DFT results

1T-TaS2 (P-3m1), Cr substituting for Ta, 25% Cr
functional: LDA
electronic density of states near the Fermi level (within about 0.4 eV): 0.395 states/eV per atom
spin polarisation near the Fermi level: -13.47 %
total spin moment per cell: 2.376 μ_B
maximum spin magnetic moment on a single atom: 2.232 μ_B

Co5Si3 (P63/mcm), Co-site Fe (8-fold site), 1/20 substitution
functional: r²SCAN
remark: doubtful: the cells may be in different spin or electronic states, so their differences needn't come from the stated change
electronic density of states near the Fermi level (within about 0.4 eV): 0.522 states/eV per atom
spin polarisation near the Fermi level: -45.76 %
total spin moment per cell: 20.33 μ_B
maximum spin magnetic moment on a single atom: 1.663 μ_B

Nb3Te4 (P63/m)
functional: r²SCAN
electronic density of states near the Fermi level (within about 0.4 eV): 0.409 states/eV per atom

SnCu4Pd12Sr8Sb15 (Imm2)
functional: HSE06
electronic density of states near the Fermi level (within about 0.4 eV): 0.330 states/eV per atom

Y2Zn2In (P4/mbm)
functional: HSE06
electronic density of states near the Fermi level (within about 0.4 eV): 0.544 states/eV per atom

In8SiGe3O4 (C2)
functional: r²SCAN
remark: doubtful: the average over energy may be far from the value at the Fermi level itself, and can even change the other way
electronic density of states near the Fermi level (within about 0.4 eV): 0.123 states/eV per atom

Ir4Cu3O12 (Im-3), Mn substituting for Cu, 1 in 6
functional: HSE12
remark: doubtful: the cell isn't fully relaxed
electronic density of states near the Fermi level (within about 0.4 eV): 0.141 states/eV per atom
spin polarisation near the Fermi level: -99.52 %
total spin moment per cell: 18 μ_B
maximum spin magnetic moment on a single atom: 3.502 μ_B

Ir2CoMn3Si6 (C2/m)
functional: PBEsol
electronic density of states near the Fermi level (within about 0.4 eV): 0.384 states/eV per atom
Hill shear modulus: 95.86 GPa
polycrystalline Young's modulus (Hill): 255.8 GPa
highest zone-center phonon frequency of the computed cell: 402.0 cm^-1
mixing energy relative to MnCoSi2 and MnIrSi2 in the P4/mmm structure: 10.45 meV/atom
ν_VRH: 0.334

GaPt5Mg (P4/mmm), Ga-site As, 1/4 substitution
functional: r2SCAN+SOC
electronic density of states near the Fermi level (within about 0.4 eV): 0.670 states/eV per atom

VMo2CrN4 (P3m1)
functional: LDA
electronic density of states near the Fermi level (within about 0.4 eV): 0.437 states/eV per atom

Zr5Sb3As (P63/mcm), Sb-site Sn, 1/12 substitution
functional: HSE06
electronic density of states near the Fermi level (within about 0.4 eV): 0.435 states/eV per atom

CdIrRhAl (F-43m)
functional: TASK
remark: doubtful
electronic density of states near the Fermi level (within about 0.4 eV): 0.327 states/eV per atom

Ni3Cu3S8 (R-3m)
functional: mBEEF
electronic density of states near the Fermi level (within about 0.4 eV): 0.617 states/eV per atom

Ni3PdFe5Mn (P4mm)
functional: OFR2
electronic density of states near the Fermi level (within about 0.4 eV): 0.782 states/eV per atom
spin polarisation near the Fermi level: -45.53 %
maximum spin magnetic moment on a single atom: 3.340 μ_B

CaNi4Sb2 (P42/mnm), neutral Ca vacancy, 28-atom cell
functional: r²SCAN
electronic density of states near the Fermi level (within about 0.4 eV): 0.814 states/eV per atom

VTi2C (P63/mmc), neutral C vacancy, simulation box of 32 atoms
functional: OFR2
remark: doubtful: the cells may differ in a second way, such as a distortion that only some of them made, so their differences needn't come from the stated change
electronic density of states near the Fermi level (within about 0.4 eV): 1.008 states/eV per atom